Computed values

Crystal; Space group; Method; net spin moment [μB/atom]
SrGeN; P4/nmm; DFT-r2SCAN; 0.0
Sr3(AsO4)2; R-3m; r2SCAN+rVV10; 0.0
AgInTe2; I-42d; r2SCAN+rVV10; 0.0
wurtzite GaP; P63mc; DFT-r2SCAN; 0.0
tetragonal ZrOS; -; DFT-r2SCAN; 0.0
SbO2(OH); Fdd2; DFT-r2SCAN; 0.0
K2PbCl4; Pbam; DFT-r2SCAN; 0.0
Mn3GaN; Pm-3m; DFT-r2SCAN; 0.7
RbNiH3; P63/mmc; DFT-r2SCAN; 0.0
defect chalcopyrite MnGa2Se4; -; r2SCAN+rVV10; 0.0
CoZnGa; Pmmm; DFT-r2SCAN; 0.0
ZrVCl6; P-31m; r2SCAN+D4; 0.0